formula; space group; case; functional; remark; result
CrIr4; I4/m; -; MACE-MPA-0 (machine-learned potential); without LO-TO splitting; highest phonon wavenumber at q = 0 (without LO–TO splitting) 200 cm^-1
SnCu8; I4/mmm; (001) face, film thickness 5.6 Å; DFT-HSE06; -; calculated band-gap energy 0.00 eV
In2ZnPd3; P4/mmm; (110) face, film thickness 11.2 Å; DFT-r2SCAN; -; surface energy γ 0.98 J/m^2
MoTaSi2C4; P3m1; -; DFT-PBEsol; -; near-Fermi-level density of states (DOS, window half-width ≈ 0.4 eV) 0.378 states/eV per atom
Ag4Cu3; R3m; -; DFT (LDA); -; near-Fermi-level density of states (DOS, window half-width ≈ 0.4 eV) 0.269 states/eV per atom
NiRuMo2; I4/mmm; (100) face, film thickness 3.8 Å; DFT-r2SCAN; -; "⟨dNN⟩ 2.474 Å; distance between the top and bottom atomic planes of the slab 1.721 Å; min. internuclear distance 2.469 Å"
Ni2LaSi2; P4/nmm; -; DFT-r2SCAN; -; near-Fermi-level density of states (DOS, window half-width ≈ 0.2 eV) 0.601 states/eV per atom
Ni3Co2As2; Ibam; (010) face, film thickness 11.0 Å; DFT-r2SCAN; -; "⟨dNN⟩ 2.301 Å; distance between the top and bottom atomic planes of the slab 10.46 Å; min. internuclear distance 2.242 Å"
In3N2P; P1; substitutional Ge on the N site (Ge_N) (site 3 of 4), 1/8 substitution; r2SCAN0; -; calculated HOMO-LUMO energy gap ΔEHL 0.000 eV
ordered W0.4Mo0.6SSe; Cm; isolated sheet, number of layers: 1; r2SCAN+rVV10; doubtful; EA 4.13 eV
Ni2YbGe2; I4/mmm; (100) face, film thickness 8.0 Å; TASK; -; workfunction 3.92 eV
ordered Mg0.5Zn0.5O; I-42d; neutral Mg vacancy (V_Mg), referenced to the elemental phases, 32 atoms per supercell, biaxial ε∥ = +0.75% in (001); DFT (LDA); doubtful: it includes the strain energy of another functional's geometry; energy of formation 8.59 eV